Calculated properties

crystal	symmetry	system	functional	remark	result
gaseous Hf(OH)3	-	name: trihydroxohafnium	binary-encounter-Bethe (BEB) theory on G0W0 levels//ωB97X-D3(BJ)	not checked against measurements	peak total electron-impact ionization cross section 11.4 Å²; electron energy at the peak of the ionization cross section 80 eV
diamond-cubic Ge	-	Re at a substitutional site (Re_Ge), ground-state configuration in each charge state	DFT (r2SCAN)	-	relaxation volume (charge 0) 0.4 Å³; slope of the formation energy with tensile biaxial strain in the (001) plane (charge 0, minimum over orientations) -8 meV/%; slope of the formation energy with tensile biaxial strain in the (001) plane (charge 0, maximum over orientations) 8 meV/%; slope of the formation energy with tensile strain under uniaxial stress along [110] (charge 0, minimum over orientations) -4 meV/%; slope of the formation energy with tensile strain under uniaxial stress along [110] (charge 0, maximum over orientations) 4 meV/%
monoclinic ZrO2	P21/c	Ti on Zr's site next to a vacancy of O, charge +2, on the O site with 3 Zr at 2.05 to 2.16 Å	DFT (r2SCAN)	such values missed their lab check, which had only other elements	initial-state Zr 3d binding-energy shift from the perfect crystal (one atom 2.8 Å from the defect's centre) 0.44 eV; initial-state Zr 3d binding-energy shift from the perfect crystal (one atom 3.3 Å from the defect's centre) 0.43 eV; initial-state Zr 3d binding-energy shift from the perfect crystal (one atom 3.8 Å from the defect's centre, the lower in value of 2 sorts there) 0.29 eV; initial-state Zr 3d binding-energy shift from the perfect crystal (one atom 3.8 Å from the defect's centre, the higher in value of 2 sorts there) 0.57 eV; initial-state Zr 3d binding-energy shift from the perfect crystal (one atom 4.4 Å from the defect's centre) 0.15 eV; initial-state Zr 3d binding-energy shift from the perfect crystal (one atom 5.4 Å from the defect's centre) 0.53 eV
indium zinc oxide (amorphous, 1 In per 2 Zn)	-	O atom (bonded to 3 Zn; 2.53 Å from the defect) at an O vacancy holding one H (charge -1; as H on metal; the missing O was bonded to 3 Zn; nearest metals Zn at 1.7 Å, Zn at 1.7 Å, Zn at 2.8 Å, Zn at 3.1 Å and In at 3.1 Å)	LAK on r2SCAN geometries	such values missed their lab check; a learned potential made the glass; it may ionize in a larger cell; metals trap two of the electrons, and in HSE06 such forms are almost never as stable as charge +1; includes a lasting rearrangement of the glass	quadrupole coupling C_Q of ¹⁷O 4.91 MHz
ferroelectric orthorhombic HfO₂	-	Ti on the Hf site paired with C on the O site (Ti_Hf–C_O), charge +2, at a 3-fold site of O, C1 symmetry, local vibrational mode: the only one	DFT (r2SCAN)	its lab check passed, but had no case like this	harmonic wavenumber 953 cm-1; harmonic wavenumber (¹³C in place of ¹²C at the defect's C) 926 cm-1
clean Ta(110)	-	ordered monolayer of the carboxylic acid C12H24O2 (R-COOH → RCOO* + ½ H2, R = undecyl), 3.72 molecules per square nanometre, with 2 in the computational cell	optB88-vdW on rev-vdW-DF2 geometries	not checked against measurements; a carboxylate has bent over, and binds through its carbon too	reaction energy per molecule (from the uncoated surface and the gas, negative if favourable) -4.72 eV
hexagonal V₂AlC	P6₃/mmc	Fe on the Al site (Fe_Al)	PBEsol on r2SCAN geometries	not checked against measurements	solution energy (against bulk Fe and bulk Al) 1.17 eV
cubic BP	F4̄3m	cleavage on the (111) plane, cleavage between adjacent B and P planes spaced 1.96 Å apart	DFT (r2SCAN)	-	traction (at a rigid opening of 0.15 Å) 24.2 GPa; traction (at a rigid opening of 0.3 Å) 35.1 GPa; traction (at a rigid opening of 0.45 Å) 39.0 GPa; traction (at a rigid opening of 0.53 Å) 39.4 GPa; traction (at a rigid opening of 0.6 Å) 39.2 GPa; traction (at a rigid opening of 0.8 Å) 36.6 GPa
single germanium vacancy near the boundary between SiO₂ and (001) Si₀.₅Ge₀.₅ pseudomorphically strained to silicon	-	interface 1, 2.1 Å on the Si₀.₅Ge₀.₅ side, 2 Ge + 2 Si coordination at the site, EF = EV of Si₀.₅Ge₀.₅, vs. Ge	hybrid DFT (HSE06)	one site in one model; the defect moves or rebonds away from this site; the carrier is trapped on other atoms nearby; its rebonding leaves an atom further out short of a bond; not checked against measurements	formation energy (charge -1) 2.06 eV
otherwise clean AlAs(110)	-	reaction CH3* + H* → CH4(g) (recombinative desorption) at two top atoms that face each other across a trough (Al-CH3 and As-H), 1.36 nm² cell	HSE06-D3(BJ)//r2SCAN+rVV10	r2SCAN+rVV10 missed its lab check on barriers	activation barrier 1.10 eV; reverse barrier (from the adsorbed products) 1.68 eV
bimolecular gas-phase exchange YCl₃ + SiH₂I₂ → YCl₂I + SiH₂ClI	-	-	transition-state theory with Eckart tunneling on r2SCAN-D4//ωB97X-D3(BJ)	not checked against measurements	log10 of the rate constant in cm³ molecule⁻¹ s⁻¹ (100 °C, high-pressure limit) -16.4; log10 of the rate constant in cm³ molecule⁻¹ s⁻¹ (200 °C, high-pressure limit) -16.1; log10 of the rate constant in cm³ molecule⁻¹ s⁻¹ (300 °C, high-pressure limit) -15.9; log10 of the rate constant in cm³ molecule⁻¹ s⁻¹ (400 °C, high-pressure limit) -15.7
(0001) facet of LaF₃	-	ligand transfer F* + SiHCl(CH3)2 → H* + SiFCl(CH3)2, which hands H to a top La atom (originally bonded to 9 F), 1.33 nm² supercell	rev-vdW-DF2//r2SCAN+rVV10	r2SCAN+rVV10 missed its lab check on barriers; a higher saddle may lie on the way; a lower path may exist; the barrier may be largely the molecule's release from another site; the saddle covers only a later part of the step	activation barrier (from the adsorbed state) 1.11 eV; transition-state energy (relative to the separated reactants) 0.64 eV; overall barrier (largest rise from any state to a later one, desorption included) 1.49 eV